According to MACE-MPA-0 (machine-learned potential), ordered InGa₀.₅Al₀.₅Se₃ (Cm, monoclinic) has a B0 of 46 GPa.

According to SevenNet-0 (machine-learned potential), Ba2ZrRuO6 (P4/mmm) (remark: not the ground state) has a G_Hill of 72.97 GPa, a Hill Young's modulus EH of 188.2 GPa, a stiffness matrix element C11 of 255.0 GPa, a stiffness matrix element C12 of 94.19 GPa, a stiffness matrix element C13 of 96.83 GPa and a stiffness matrix element C33 of 256.8 GPa.